Simulation summary

[HSE] β-silicon nitride (space group P63/m), Si-site Au, charge +1, spin 1, about C1 symmetry, nucleus: Au with 4 N at 1.94 to 2.14 Å, part of the defect, 1.94 Å from the atom with the most spin (remark: transition-metal guests' couplings missed their lab check; the orbital term is left out, and may be large): principal ¹⁹⁷Au hyperfine value (smallest in size) = -63.9 MHz, principal ¹⁹⁷Au hyperfine value (middle in size) = -87.5 MHz, principal ¹⁹⁷Au hyperfine value (largest in size) = -95.8 MHz, core-polarization part of the isotropic ¹⁹⁷Au hyperfine coupling = -26.1 MHz
[HSE] diamond cubic silicon (space group Fd-3m), substitutional Au impurity, charge +1, spin 1, about Cs symmetry, nucleus: Au with 4 Si at 2.44 to 2.47 Å, part of the defect and with the most spin (remark: transition-metal guests' couplings missed their lab check; the ground state is unsure; the orbital term is left out, and may be large): principal ¹⁹⁷Au hyperfine value (smallest in size) = -32.0 MHz, principal ¹⁹⁷Au hyperfine value (middle in size) = -33.8 MHz, principal ¹⁹⁷Au hyperfine value (largest in size) = -60.0 MHz, core-polarization part of the isotropic ¹⁹⁷Au hyperfine coupling = -2.66 MHz